Calculations on a free-standing 2D crystal of MgS2C2O6F6 (R-3, #148) (2L) with LAK yield an ionization potential (IP) of 8.5 eV. With r²SCAN, we obtain for the (001) facet of SnCaBa (Pnma, #62) (film 9.6 angstroms in thickness) an ionization potential (IP) of 2.4 eV. Calculations on the (100) surface of Na2CdSiSe4 (I-42m) (11.2 Å film) with DFT-LDA yield an ionization potential (IP) of 6.0 eV. With HLE16, we obtain for the (100) facet of NbTlOF4 (C2, #5) (film 9.3 angstroms in thickness) an ionization potential (IP) of 9.8 eV. Calculations on the (11-20) facet of GaZnAsS (R3m, #160) (film 13.7 angstroms in thickness) with SG4 yield an ionization potential (IP) of 5.2 eV. Calculations on the (100) facet of ZnCu2Sr2O2Se2 (I4/mmm, #139) (film 4.0 angstroms in thickness) with DFT-LDA yield an ionization potential (IP) of 3.2 eV. Calculations on the (100) facet of MgKRbH4 (I4mm, #107) (film 10.1 angstroms in thickness) with PBEsol+D3(BJ) yield an ionization potential (IP) of 3.5 eV. With r2SCAN+rVV10, we obtain for the (110) facet of CrRbCl3 (C2/c, #15) (film 12.0 angstroms in thickness) (remark: not the ground state) an ionization potential (IP) of 3.8 eV. Calculations on a (010) surface slab of Fe2P2O7 (iron(II) diphosphate) (t ≈ 12 Å, outermost Fe atoms replaced with Co) with GGA-PBEsol yield an ionization potential (IP) of 5.2 eV. With GGA-PBEsol, we obtain for the (100) facet of Pb4MgS4Se (C2/m, #12) (film 11.8 angstroms in thickness) an ionization potential (IP) of 4.3 eV. With r²SCAN, we obtain for the (001) facet of Ti2Te3 (C2/m, #12) (film 17.3 angstroms in thickness) an ionization potential (IP) of 4.5 eV. With GGA-PBEsol, we obtain for the (11-20) surface of Al4PAs3 (P3m1) (6.0 Å film) an ionization potential (IP) of 5.5 eV. Calculations on the (11-20) facet of B2PSb (R3m, #160) (film 3.5 angstroms in thickness) with sX-LDA yield an ionization potential (IP) of 5.9 eV. Calculations on the (11-20) facet of ZnCdMg2Se4 (P3m1, #156) (film 6.3 angstroms in thickness) with r2SCAN+D3(BJ)-ATM yield an ionization potential (IP) of 6.1 eV. Calculations on the (100) surface of θ-Al2O3 (C2/m) (11.5 Å film) with r²SCAN yield an ionization potential (IP) of 7.2 eV. With GGA-PBEsol, we obtain for the (010) facet of GaCd2AgSe4 (Cm, #8) (film 10.4 angstroms in thickness) an ionization potential (IP) of 5.4 eV.